Computed values

Within r2SCAN meta-GGA, C4Hf7Si2Zr in Cm is found to have an average distance from Hf to its 2 nearest neighbors of 2.302 Å. The (11-20) facet of In4PSb3 in R3m (slab thickness = 11.2 Å) was studied in r²SCAN+D3(BJ), where its E_vac − E_VBM equals 4.87 eV. Within optB86b-vdW, HfVCo4 in F-43m is found to have an average DOS within approximately ±0.4 eV of the Fermi level of 1.644 states/eV per atom, a spin polarization near the Fermi level of -2.86 % and a highest spin moment of any atom of 0.248 μB. Within r2SCAN meta-GGA, Pd6Ge2As in P-62m is found to have a ΔE_f of -0.48 eV atom⁻¹. Within r2SCAN meta-GGA, a free-standing 2D crystal of PtS3Se7Sn4 in Cm (2-layer) (remark: doubtful) is found to have an electron effective mass of 0.66 m0. Within HISS, neutral I(i) in Cl2IV in Amm2 (32-atom simulation cell) is found to have a cell spin magnetic moment of 15 μB and a highest spin moment of any atom of 1.875 μB. Within rVV10, AgCuI6Rh in R3 is found to have a calculated E_g of 0.00 eV. Within rVV10, Hf3S8Ti in R-3m is found to have a reciprocal of the direction-averaged inverse hole effective mass of 0.701 m0, a Hill shear modulus of 18.56 GPa, a VRH Young's modulus of 48.09 GPa, an elastic stiffness c11 of 136.2 GPa and an elastic stiffness c12 of 27.86 GPa.